Computed values

formula  symmetry  theory  rigidity modulus [GPa]  tensile modulus [GPa]  ν  theoretical density [g/cm3]  bulk modulus [GPa]  universal elastic anisotropy index
La2MgAl  P4/mmm, No. 123  r²SCAN  21.5  54.7  0.27  4.61  39.9  3.1
HoNiGa4  Cmcm  r²SCAN  53.7  137  0.27  8.38  101  0.30
LaPd2Ge  Pnma, No. 62  r²SCAN  30.1  82.7  0.37  8.86  107  0.49
Ti2MnAl  P4/mmm, No. 123  r²SCAN  82.7  210  0.27  5.10  153  0.30
YSc5In4  P4/mmm, No. 123  r²SCAN  27.7  72.8  0.31  5.43  64.8  4.6
Y6PSe5  C2/m, No. 12  r²SCAN  43.7  111  0.27  5.57  80.0  1.4
Sc2Co3Cu  R-3m, No. 166  r²SCAN  53.3  141  0.32  6.51  128  0.89
BaPt2Ga4  Immm, No. 71  r²SCAN  47.2  121  0.28  9.94  88.4  0.91